| Crystal | Symmetry | Functional | Remark | Magnetic moment per atom [μ_B/atom] |
|---|---|---|---|---|
| CaSmGa3O7 | Cmm2 | r²SCAN | 4f moments left out | 0.00 |
| Sr2YTaO6 (strontium yttrium tantalum oxide) | No. 14 | HSE | - | 0.00 |
| YPt5Al2 intermetallic | No. 139 | r²SCAN | - | 0.00 |
| LiYbSb (lithium ytterbium antimonide) | No. 62 | r2SCAN+rVV10 | - | 0.00 |
| CoScTe | F-43m | r²SCAN | - | 0.00 |
| V2GaN | P63/mmc | r²SCAN | - | 0.00 |
| LiNi3O4 (lithium nickel oxide) | No. 12 | r2SCAN+U | - | 0.12 |
| GdScO3 (gadolinium scandium oxide) | No. 185 | r2SCANh | the magnetic order is undecided | 0.47 |
| Mg2InAsN4 | No. 31 | HSE | - | 0.00 |
| CuIn3P2S2 | No. 42 | r²SCAN | - | 0.00 |
| LaSe2 (lanthanum selenide) | No. 14 | r²SCAN | - | 0.00 |
| Ba3NiO5 | I4/mcm | r²SCAN | - | 0.44 |
| Ni3Cu4Zn | C2/m | r²SCAN | the magnetic order is undecided | 0.00 |
| In2Si2O7 | No. 14 | r²SCAN | - | 0.00 |
| La4Bi3Te | I4/mmm | GGA-PBEsol | - | 0.00 |
| Ir3Zn intermetallic | No. 44 | r²SCAN | - | 0.00 |
| In2AlBi3 | I-4m2 | r2SCAN+rVV10 | - | 0.00 |
| CuCdVO4 (copper cadmium vanadium oxide) | No. 63 | r2SCAN+U | - | 0.00 |
| AgMg2InSe4 (silver magnesium indium selenide) | No. 8 | r²SCAN | - | 0.00 |
| Na4FeO4 (sodium iron oxide) | No. 2 | r2SCAN+U | - | 0.00 |
| CuAu-ordered InAlAs2 | P-4m2 | r2SCAN+rVV10 | - | 0.00 |
| Tb3Mn2Co7 intermetallic | No. 166 | r²SCAN | 4f moments left out | 1.28 |
| In2Se2S | P61 | HSE | - | 0.00 |
| pyrochlore La2Ti2O7 | Fd-3m | HSE | - | 0.00 |
| AgSbTe | No. 12 | HSE | - | 0.00 |
| Fe8Ir intermetallic | No. 139 | r²SCAN | - | 2.50 |
| SrSn3Se4 (strontium tin selenide) | No. 6 | optB86b-vdW | - | 0.00 |
| PbAl2O4 (lead aluminum oxide) | No. 40 | r2SCAN0 | - | 0.00 |
| BaLaCuS3 (barium lanthanum copper sulfide) | No. 62 | HSE | - | 0.00 |
| Ag2Ta4O11 (silver tantalum oxide) | No. 167 | HSE | - | 0.00 |
| Ba2AmTiO6 (barium americium titanium oxide) | No. 123 | r²SCAN | - | 0.00 |
| Ca3Ga2Ge4O14 | No. 5 | r²SCAN | - | 0.00 |